Simulation summary

At the r2SCAN meta-GGA level, V2MoSn (P4/mmm) shows an ε2^inter(3 eV) of 23 and an ε2^inter(5 eV) of 14.